{"formula": "SrCuSn2", "sg": "Cmcm", "xc": "HSE06", "remark": "doubtful: it includes the strain energy of another functional's geometry", "formation energy [eV per atom]": -0.45}
{"formula": "MnAg8Cu2", "sg": "C2/m", "xc": "vdW-DF2", "remark": "doubtful: it includes the strain energy of another functional's geometry", "formation energy [eV per atom]": 0.26}